The neutral H_i defect in BaPdSn intermetallic (space group P213) (24-atom host supercell) was studied in vdW-DF3-opt2, where its N(E) within ~0.4 eV of EF equals 0.423 states/eV per atom. rhodium nickel silicide (RhNiSi4) (space group R-3m) was studied in r2SCAN, where its average volume per atom equals 14.0 A^3/atom. The Y_Sn defect (site 1 of 2) in iron distannide (space group Fmmm) (sublattice concentration 1/24) was studied in r2SCAN, where its N(E) within ~0.4 eV of EF equals 0.459 states/eV per atom, its spin polarisation in the vicinity of the Fermi level equals 0.00 %, its net spin magnetization integrated over the cell equals 0.754 μB and its maximum atom-resolved spin moment equals 2.599 μB. A (010) slab of calcium copper oxide (Ca3Cu2O5) (space group Immm) (3.8 Å thick film) was studied in HSE06 (remark: doubtful: this k-mesh is coarse for a metal), where its ionization potential (IP) equals 4.31 eV. Hf2ZrFe intermetallic (space group Cmc21) was studied in SG4 (remark: doubtful: it includes the strain energy of another functional's geometry), where its enthalpy of mixing ΔH_mix from the Cmcm end members Zr3Fe and Hf3Fe equals 5.085 meV atom⁻¹. A neutral Na interstitial in NaSrLaBr6 (space group P3) (27-atom cell, from the pure elements) was studied in PBEsol, where its formation energy E_f equals 0.57 eV. The In_Mn defect in thallium manganese tin chloride (Tl2MnSnCl6) (space group R-3) (sublattice concentration 1/4) was studied in HSE06 (remark: not the ground state; doubtful: the k-mesh, or the interpolation on it, may be too coarse), where its theoretical widest band gap in the vicinity of the Fermi level equals 0.594 eV. Within r2SCAN, the neutral V_Ag defect (site 2 of 5) in Au5Ag7 intermetallic (space group Pmm2) (36-atom host supercell) is found to have a N(E) within ~0.4 eV of EF of 0.268 states/eV per atom. Within PBEsol, a (100) slab of Fe3Al4 intermetallic (space group I4/mmm) (5.9 Å thick film) is found to have a magnetic moment of 0.74 μB/atom. Within r2SCAN, the Sb_Zn defect in chalcopyrite zinc silicon phosphide (space group I-42d) (sublattice concentration 1/10) is found to have a ΔE_sub of 3.96 eV. The (001) surface of IrCo (space group I41/amd) (9.3 Å film) was studied in rVV10 (remark: doubtful), where its electron work function equals 5.51 eV. The W_Ru defect in pyrite-type ruthenium(IV) oxide (sublattice concentration 1/8) was studied in PBEsol, where its ΔE_sub equals -2.48 eV. Within HSE06, the (11-20) surface of CrMo3C2N2 (space group P3m1) (4.2 Å film) (remark: doubtful: it includes the strain energy of another functional's geometry) is found to have a surface energy γ of 3.15 J/m2. F substituting for O in Sr2ZrMnO6 (space group Fm-3m) (1 in 24) was studied in r2SCAN+rVV10 (remark: not the ground state; doubtful: the cell isn't fully relaxed), where its net spin magnetization integrated over the cell equals 13 μB and its maximum atom-resolved spin moment equals 3.380 μB. A (101) slab of NbPd2Al3 intermetallic (space group P4/mmm) (14.1 Å thick film) was studied in MS-PBEl (remark: doubtful: it includes the strain energy of another functional's geometry), where its surface energy γ equals 1.90 J/m2. The neutral Vac_V defect (site 1 of 2) in hafnium vanadium carbide (HfV3C4) (space group R-3m) (32-atom supercell, referenced to the pure elements) was studied in r2SCAN+SOC (remark: doubtful: it includes the strain energy of another functional's geometry), where its formation energy E_f equals 5.97 eV. Po substituting for Te in a sheet of Ti2TeSe6 (1 in 5) was studied in HSE06, where its electron affinity (EA) equals 4.94 eV. The neutral Mo_W defect in WMo2Ru5 intermetallic (space group Fmm2) (32-atom supercell, referenced to the pure elements) was studied in SevenNet-0 (machine-learned potential), where its formation energy E_f equals 0.08 eV. Within PBEsol, N substituting for P (6-fold site) in WP2 (space group C2/m) (1 in 24) is found to have a ΔE_sub of 1.74 eV. Within r2SCAN, Sb1 Sc1 Te1 (001) (space group Pnma) (14.5 Å thick film) is found to have a mean nearest-neighbour distance of 2.912 Å, an extent of the slab's atomic coordinates along the surface normal of 13.88 Å and a minimum nearest-neighbour distance of 2.804 Å. The (001) surface of Ti6Ru5Ir (space group Immm) (6.5 Å film) was studied in MS-PBEl (remark: doubtful: it includes the strain energy of another functional's geometry), where its surface energy γ equals 2.77 J/m2. Within PET-OMat-S (machine-learned potential), As1 Fe4 Nb2 P3 Zr2 (space group Pm) is found to have a transverse acoustic velocity vT in polycrystalline form of 3.741 km s⁻¹ and a Debye temperature ΘD from the average sound velocity of 518.6 K. A (110) thin film of Rh5Ni intermetallic (~8 Å slab cut parallel to {100} of the cubic parent structure, with Pd occupying the outermost Ni sites) was studied in HSE06, where its N(E) within ~0.2 eV of EF equals 1.350 states/eV per atom. Within r2SCAN+SOC, the (0001) surface of Au6AgSn8 (space group R-3) (12.5 Å film) is found to have an electron work function of 4.25 eV. Within PBEsol, the Ge_Ni defect in zirconium nickel oxide (Zr3NiO) (space group Cmcm) (sublattice concentration 1/6) is found to have a ΔE_sub of -0.49 eV. The (11-20) surface of AuInSb (space group P3m1) (12.2 Å film) was studied in HSEsol, where its theoretical band-gap energy equals 0.00 eV. Within PBEsol, the (010) surface of RbCl2F (space group Cm) (4.6 Å film) is found to have a theoretical band-gap energy of 3.12 eV. The Ga_Zn defect (next to 1 Se and 3 Te) in Hg1 Se1 Te3 Zn3 (space group Amm2) (sublattice concentration 1/12) was studied in MACE-MPA-0+D3(BJ) (machine-learned potential), where its ΔE_sub equals 0.54 eV. The neutral V_Se defect (next to 2 Cd and 2 Mg) in Cd4 Mg1 S3 Se2 (space group P1) (30-atom host supercell) was studied in r2SCAN0, where its theoretical widest band gap in the vicinity of the Fermi level equals 2.797 eV and its theoretical HOMO-LUMO gap equals 2.797 eV. N2 O3 Sc6 (space group C2/m) was studied in r2SCAN, where its transverse acoustic velocity vT in polycrystalline form equals 5.099 km s⁻¹ and its Debye temperature ΘD from the average sound velocity equals 728.9 K. Within PBEsol, a neutral Ta vacancy in TaMo2 (space group P-3m1) (36-atom cell) is found to have a N(E) within ~0.4 eV of EF of 0.642 states/eV per atom. Within HSE06, the Y_Ta defect in β-TaNO (space group P21/c) (sublattice concentration 1/8) is found to have a ΔE_sub of 2.15 eV.